Computed values

monoclinic HfO2, pair made of O-site C and the Cu interstitial (C_{O}–Cu_{i}); DFT-HSE06 (remark: C_O–Cu_i(+7) may not be converged; the host may rearrange around C_O(+6); C_O(+6) may not be converged; a level of C_O–Cu_i may be missing); binding energy of the complex (positive if bound) for C_{O} (q = +6) + Cu_{i} (q = +1) → (C_{O}–Cu_{i}) (q = +7): -0.36 eV
m-ZrO2, pair made of Zr-site Sc and Zr-site Ta (ScZr–TaZr); DFT-HSE06; binding energy of the complex (positive if bound) for Sc_{Zr} (q = 0) + Ta_{Zr} (q = +1) → (Sc_{Zr}–Ta_{Zr}) (q = +1): 0.04 eV; binding energy of the complex (positive if bound) for Sc_{Zr} (q = -1) + Ta_{Zr} (q = +1) → (Sc_{Zr}–Ta_{Zr}) (q = 0): 0.24 eV; binding energy of the complex (positive if bound) for Sc_{Zr} (q = -1) + Ta_{Zr} (q = 0) → (Sc_{Zr}–Ta_{Zr}) (q = -1): 0.04 eV
alpha-quartz SiO2, pair made of Si-site C and an O vacancy (CSi–VO); DFT-HSE06 (remark: C_Si–v_O(0) may not be converged; C_Si–v_O(0) has rearranged away from the named sites); binding energy of the complex (positive if bound) for Fermi level in the middle of the gap: 0.62 eV; binding energy of the complex (positive if bound) for neutral defects: 0.62 eV
4H-SiC (P63mc), Ga on Si's site next to Si on C's site; DFT-r2SCAN (remark: Ga_Si–Si_C can rearrange into a lower defect); binding energy of the complex (positive if bound) for Ga_{Si} (q = -1) + Si_{C} (q = +1) → (Ga_{Si}–Si_{C}) (q = 0): 0.83 eV; binding energy of the complex (positive if bound) for Ga_{Si} (q = -1) + Si_{C} (q = 0) → (Ga_{Si}–Si_{C}) (q = -1): -0.19 eV
Si-I, pair made of substitutional Al and substitutional N (AlSi–NSi); DFT-HSE06; binding energy of the complex (positive if bound) for Al_{Si} (q = -1) + N_{Si} (q = +1) → (Al_{Si}–N_{Si}) (q = 0): 1.60 eV; binding energy of the complex (positive if bound) for Al_{Si} (q = -1) + N_{Si} (q = 0) → (Al_{Si}–N_{Si}) (q = -1): 0.99 eV
ordered Hf0.5Zr0.5O2 (Pc), pair made of Hf-site Ga and Hf-site Ta (GaHf–TaHf), an ordered alloy; DFT-HSE06; binding energy of the complex (positive if bound) for Fermi level in the middle of the gap: 0.35 eV; binding energy of the complex (positive if bound) for neutral defects: 4.14 eV
θ-Al2O3 (C2/m), interstitial H next to interstitial H; PBE0; binding energy of the complex (positive if bound) for H_{i} (q = +1) + H_{i} (q = +1) → (H_{i}–H_{i}) (q = +2): -0.44 eV; binding energy of the complex (positive if bound) for H_{i} (q = -1) + H_{i} (q = +1) → (H_{i}–H_{i}) (q = 0): 1.34 eV; binding energy of the complex (positive if bound) for H_{i} (q = -1) + H_{i} (q = -1) → (H_{i}–H_{i}) (q = -2): -0.10 eV
cubic GaAs, pair made of As-site N and As-site O (NAs–OAs); DFT-HSE06 (remark: the host may rearrange around N_As–O_As(-1); the host may rearrange around O_As(-1)); binding energy of the complex (positive if bound) for Fermi level at the conduction band minimum: 0.40 eV
β-Ga2O3 (C2/m), pair made of Ga-site Ge and O-site N (GeGa–NO); DFT-r2SCAN (remark: Ge_Ga–N_O(+5) is lower with its parts further apart; Ge_Ga–N_O(+5) may not be converged); binding energy of the complex (positive if bound) for Ge_{Ga} (q = +1) + N_{O} (q = +4) → (Ge_{Ga}–N_{O}) (q = +5): -1.71 eV
wurtzite ZnO (P63mc), pair made of O-site F and O-site S (FO–SO); DFT-r2SCAN; binding energy of the complex (positive if bound) for F_{O} (q = +1) + S_{O} (q = 0) → (F_{O}–S_{O}) (q = +1): 0.04 eV
wurtzite GaN (P63mc), pair made of Ga-site Mn and a Ga self-interstitial (Mn_{Ga}–Ga_{i}); DFT-r2SCAN (remark: Mn_Ga–Ga_i(+2) has rearranged away from the named sites); binding energy of the complex (positive if bound) for Mn_{Ga} (q = -1) + Ga_{i} (q = +3) → (Mn_{Ga}–Ga_{i}) (q = +2): 3.71 eV
wurtzite AlN (P63mc), Ge on Al's site next to Y on Al's site; DFT-HSE06 (remark: the host may rearrange around Ge_Al–Y_Al(-2); some electrons of Ge_Al–Y_Al(-2) may be the host's own; a lower state of Ge_Al–Y_Al(-2) may be missing); binding energy of the complex (positive if bound) for Fermi level at the conduction band minimum: 0.41 eV
cubic diamond (C), pair made of substitutional N and substitutional O (NC–OC); DFT-HSE06; binding energy of the complex (positive if bound) for Fermi level at the valence band maximum: 0.91 eV; binding energy of the complex (positive if bound) for Fermi level in the middle of the gap: 3.54 eV; binding energy of the complex (positive if bound) for Fermi level at the conduction band minimum: 3.28 eV; binding energy of the complex (positive if bound) for neutral defects: 4.33 eV
InGaZnO4 (P2/m), pair made of O-site F and the H interstitial (F_{O}–H_{i}), an ordered alloy; DFT-HSE06; binding energy of the complex (positive if bound) for F_{O} (q = +1) + H_{i} (q = +1) → (F_{O}–H_{i}) (q = +2): -0.09 eV
zincblende InP (F-43m), pair made of In-site Cd and an In vacancy (CdIn–VIn); DFT-HSE06 (remark: Cd_In–v_In can rearrange into a lower defect; v_In can rearrange into a lower defect); binding energy of the complex (positive if bound) for Fermi level at the conduction band minimum: -0.75 eV